We ran PBE on a neutral Zn vacancy (site 2 of 5) in Cd2Zn5O7 [R3m] (42-atom cell) and found that its average nearest-neighbor outward relaxation at the defect site is 0.304 Å and its maximum displacement of a host atom from its unrelaxed position is 0.368 Å.
We ran PBEsol on a neutral Hg vacancy in CdHgZn2S4 [R3m] (32-atom cell) and found that its average nearest-neighbor outward relaxation at the defect site is -0.224 Å and its maximum displacement of a host atom from its unrelaxed position is 0.259 Å.
When a neutral gallium-site vacancy (next to 4 Sb) in monoclinic ordered Ga₀.₄Al₀.₆As₀.₂Sb₀.₈ [Cm, no. 8] (30-atom cell) is calculated with PBEsol, the average nearest-neighbor outward relaxation at the defect site is -0.388 Å and the maximum displacement of a host atom from its unrelaxed position is 0.455 Å.
We ran r²SCAN on a neutral Sr-on-Pd antisite in SrPd3O4 [Pm-3n] (32-atom cell) and found that its average nearest-neighbor outward relaxation at the defect site is 0.237 Å and its maximum displacement of a host atom from its unrelaxed position is 0.237 Å.